Calculated properties

Task: estimate the harmonic phonons (r2SCAN, with PBEsol+U's Born charges) result for La7LuCu16O32 (lanthanum lutetium copper oxide) [C2] (element: Lu).
Answer: root-mean-square displacement of Lu along one axis at 0 K by r2SCAN 0.0307 Å and root-mean-square displacement of Lu along one axis at 298 K by r2SCAN 0.069 Å